DFT results

Compound, Symmetry, System, Method, Remark, Result
In2Ir2Sr, I4/mmm, -, r2SCAN meta-GGA, -, formation energy -0.43 eV/atom
CoMgSb, F-43m, -, MS1, -, density of states within about 0.2 eV of the Fermi level 0.840 states/eV per atom; mean Fermi velocity 4.744 10⁵ m/s
Al2AsGa2N3, Cm, -, r2SCAN meta-GGA, -, lowest optical phonon at the zone centre (negative if imaginary) 105.1 cm⁻¹
LaNiP, I4_1md, -, MACE-MPA-0 (machine-learned potential), -, shear modulus (Hill average) 52.29 GPa; Young's modulus (Hill average) 134.3 GPa; elastic constant C11 168.2 GPa; elastic constant C12 64.39 GPa; elastic constant C13 73.23 GPa; elastic constant C33 176.2 GPa
K2Na2SiCN4, Cm, -, PET-OMat-S (machine-learned potential), doubtful: the cell and its end members may not have kept one structure, energy of mixing from K4SiCN4 and Na4SiCN4 in the C2/m structure 43.89 meV/atom
BiLaO2Se, I4mm, -, MACE-MPA-0+D3(BJ) (machine-learned potential), -, formation energy -2.23 eV/atom
Ca3OZn, Pm-3m, -, DFT (PBEsol), -, lowest optical phonon at the zone centre (negative if imaginary) 102.5 cm⁻¹
FH3K2Mg, Immm, "biaxial ε_∥ = -1%, (001) plane", PET-MAD-S 1.6 (machine-learned potential), -, "energy relative to the unstrained cell 0.759 meV/atom; mean in-plane stress, positive in tension -0.802 GPa"
Pd2PtSc, P4/mmm, -, DFT (PBEsol), -, density of states within about 0.2 eV of the Fermi level 0.757 states/eV per atom; mean Fermi velocity 3.596 10⁵ m/s; shear modulus (Hill average) 82.92 GPa; Young's modulus (Hill average) 216.8 GPa; elastic constant C11 262.4 GPa; elastic constant C12 150.0 GPa
Hf2NbAlC4, Pmmm, -, DFT (PBEsol), -, elastic Debye temperature 616.0 K
AsInO2, R-3m, -, DFT-LDA, without LO-TO splitting, highest zone-center phonon frequency 546 cm-1
AgIn2NiBi2, F222, -, mBEEF, -, density of states within about 0.4 eV of the Fermi level 0.450 states/eV per atom
Hg6S2Se5Zn, R3m, strained +3.38% in shear between [0001] and [1-100], PET-MAD-S 1.6 (machine-learned potential), -, energy relative to the unstrained cell 1.289 meV/atom; shear stress 0.434 GPa
MnNi, Pmma, same cell size and shape as MnPt, r2SCAN meta-GGA, -, mean distance to the nearest neighbour 2.649 Å; mean distance from the Ni site to its 12 nearest neighbours 2.754 Å
Zn4SSe3, P-43m, at 6 GPa, AM05, -, theoretical band gap 1.93 eV
F6IrNa, R-3m, -, DFT (PBEsol), -, volume 13.8 Å³/atom